Computed values

When the Al–vacancy complex (Al_{Si}–V_{O}) in alpha-quartz SiO2 [P3_221, #154] (charge 0, spin 1/2, about C1 symmetry, nucleus: O with 2 Si at 1.60 to 1.62 Å, 1.6 Å from the atom with the most spin, the lower in isotropic coupling's size of 2 such) is calculated with DFT-HSE06 (remark: this charge is never the stable one), the integrated p spin density inside the atomic PAW sphere is 0.054 electrons.
We ran PBEsol ΔSCF on r2SCAN geometries on the Al–O complex (Al_{Zn}–O_{i}) in InGaZnO4 [P2/m, #10] (Ga and Zn ordered in rows, charge +1, on the O site with 2 Ga at 1.89 to 1.90 Å and 2 Zn at 1.99 to 2.34 Å, atom: Ga with 4 O at 1.83 to 1.87 Å, 1.9 Å from the defect) (remark: such values missed their lab check, which had only other elements) and found that its E_B(Ga 2p) − E_B(Ga 2p, perfect crystal) is 0.61 eV.